Computed values

formula; space group; theory; result
Hg3(SeO4)(TeO3)2; P21; r²SCAN+rVV10; "energy above the ground-state hull 40 meV/atom; cohesive energy Ec 3.21 eV/atom; density 7.60 g/cm³; formation energy E_f calculated with spin–orbit coupling (SOC) -0.795 eV/atom"
Rb2ZrSi3O9; P6_3/m; r²SCAN shifted to the HSE06 gap; "ordinary refractive index at 589 nm 1.64; refractive index for 589 nm light polarised parallel to the c-axis 1.67"
V3Rh3Pt2; Immm; r2SCAN; "n(V 3d) per atom summed over filled states 3.8; V 3d-band center vs. EF (occupied states) -2.08 eV; n(Rh 4d) per atom summed over filled states 8.2; Rh 4d-band center vs. EF (occupied states) -3.11 eV; n(Pt 5d) per atom summed over filled states 8.9; Pt 5d-band center vs. EF (occupied states) -4.13 eV"
RbCuBr3; I4/mmm; r²SCAN+U+rVV10; E_form -1.07 eV/atom
La8GaAl2; C2/m; r2SCAN; "G-modulus 13.4 GPa; tensile modulus 35.9 GPa; Poisson's ratio ν 0.34; density 5.94 g/cm³; bulk modulus −V(∂P/∂V) 37.6 GPa; universal anisotropy index (5G_V/GR + KV/KR − 6) 2.0"
AgSb4Se7; P-3m1; r²SCAN+rVV10; "imaginary dielectric function ε2 (interband only) at 3 eV 30; imaginary dielectric function ε2 (interband only) at 5 eV 4.0"
Sc2Au4Zn5; Fmmm; r2SCAN; "imaginary dielectric function ε2 (interband only) at 3 eV 13; imaginary dielectric function ε2 (interband only) at 5 eV 8.2"
Cs5AgAs2; R-3m; r2SCAN; bandgap (r2SCAN, SOC not included) 1.20 eV
La5CoRe3O16; P-1; r²SCAN+U; "G-modulus 59.8 GPa; tensile modulus 159 GPa; Poisson's ratio ν 0.33; density 8.05 g/cm³; bulk modulus −V(∂P/∂V) 150 GPa; universal anisotropy index (5G_V/GR + KV/KR − 6) 0.31"
SrYAgSe3; C2/m; r²SCAN+rVV10; E_form -1.75 eV/atom
Sr2VS4; P2_1/m; r²SCAN+rVV10; C46 -5.6 GPa
YNb2Co2; I4/mmm; r2SCAN; "plasma frequency ωp 4.62 eV; √⟨v_F²⟩ 4.72 ×10⁵ m/s; ρ0 × λ 11.3 ×10⁻¹⁶ Ω m²; minimum unscreened plasma frequency 4.55 eV; largest principal plasma frequency 4.65 eV; product of resistivity and electron mean free path along the most favourable axis 10.8 ×10⁻¹⁶ Ω m²"
C16H17N; P2_1; r²SCAN+rVV10 shifted to the HSE06 gap; "refractive index (589 nm, 21° from c) 1.71; index of refraction along b at a wavelength of 589 nm 1.75; principal refractive index at 589 nm (29° from a) 1.82"
Ba2CoIrGa6; R-3m; r2SCAN; "average atomic basin volume of barium from Bader analysis 26.6 Å^3; average atomic basin volume of cobalt from Bader analysis 16.1 Å^3; average atomic basin volume of iridium from Bader analysis 25.2 Å^3; average atomic basin volume of gallium from Bader analysis 19.9 Å^3"
C12H14N10O; P-1; HSE06; "computed Eg^dir 4.17 eV; computed Eg^SOC 4.15 eV"
SrCu5In; I-4m2; r2SCAN; "real part of the dielectric function at 633 nm -13; optical dielectric constant (imaginary part, 633 nm) 11"
KNaAgPS4; I-4; r2SCAN; "electron mass m* in the basal (ab) plane 1.6 m_e; effective mass of electrons along the crystallographic c axis 0.77 m_e"
MgZr2; C2/m; r2SCAN; "smallest magnesium–magnesium separation d_min 3.06 Å; smallest zirconium–zirconium separation d_min 3.07 Å"
BaMn(BO3)2; R-3; HSE06; computed E_gap 3.43 eV
Ca3Ni4B4N3; I4/mmm; r2SCAN; "average Bader charge of Ca 1.46 e; average Bader charge of Ni -0.13 e; average Bader charge of B 0.63 e; average Bader charge of N -2.14 e"
Nb5Cr4Al; P4/mmm; r2SCAN; computed E_gap 0.00 eV
ordered inverse spinel Li2FeCl4; -; r²SCAN+U; me*[010] 6.4 m_e
Rb3Pu2TiSe6; C2/m; r²SCAN+rVV10; "dNN(Ti–Se) 2.69 Å; dNN(Pu–Se) 2.92 Å; dNN(Rb–Se) 3.35 Å"
MoNF3; P-1; r²SCAN+rVV10; "valence band DOS mass 8.4 m_e; effective density of states in the valence band at 300 K 6.1e+20 per cm³; energy separation ΔE to the next valence band 0.33 eV"
Zn2CrN3; Cmc21; r2SCAN; "slope of ln(magnetic moment) vs. ln(volume) 0.77; bulk modulus −V(∂P/∂V) 172 GPa"
CaHfRh2; P4/mmm; r2SCAN; mean atomic volume 18.6 Å3/atom
FeV2O6; P2_1/c; r²SCAN+U shifted to the HSE06 gap; "refractive index (589 nm, 14° from c) 2.76; principal refractive index at 589 nm (15° from a) 2.94; index of refraction along b at a wavelength of 589 nm 3.24"
CsSmGeSe4; P212121; r²SCAN+rVV10; me* 1.10 m_e
CrNi9Ga2; P4/mmm; r2SCAN; "bulk resistivity times mean free path along the axis where the product is largest 33.4 ×10⁻¹⁶ Ω m²; current spin polarisation P 1 %"
LiI; Fm-3m; r²SCAN+rVV10; "average atomic basin volume of lithium from Bader analysis 4.2 Å^3; average atomic basin volume of iodine from Bader analysis 48.9 Å^3"
ScMnAl5; P4/mmm; r2SCAN; "imaginary dielectric function ε2 (interband only) at 3 eV 15; imaginary dielectric function ε2 (interband only) at 5 eV 10"
CaBiMgO4; Imma; r2SCAN; bulk resistivity times mean free path along the axis where the product is largest 99.7 ×10⁻¹⁶ Ω m²